Computed values

When one HCl molecule on free-standing monolayer h-BN with a triangular 16-atom hole (ten B and six N) whose 12 rim atoms are replaced by O (two-sided asymmetry of the relaxed defect, with one side defined as upper) is calculated with r2SCAN+rVV10, the ΔE<sub>ZPE</sub> from the free gas to the transition state for permeation is 0.042 eV.